Calculated properties

cubic Ca1 Li2 (Fd-3m, no. 227) was studied in r2SCAN meta-GGA, where its plasma frequency equals 5.80 eV, its rms Fermi velocity ⟨v_F²⟩^(1/2) equals 7.19 ×10⁵ m/s and its bulk resistivity × electron mean free path equals 11.0 ×10⁻¹⁶ Ω m².
orthorhombic Bi2 Ca1 Mg1 Sr1 (Cmc21, no. 36) was studied in HSE06 hybrid DFT, where its calculated bandgap energy equals 0.64 eV.
monoclinic AmI2·2H2O (C2/c, no. 15) was studied in r2SCAN meta-GGA, where its energy separation to the next valence band of the same spin equals 0.00 eV and its absolute VBM↑–VBM↓ separation equals 2.51 eV.
Within r2SCAN meta-GGA, orthorhombic Al1 Pd3 Pt2 (Cmmm, no. 65) is found to have a Fermi-level DOS including spin-orbit effects of 0.74 per eV per atom.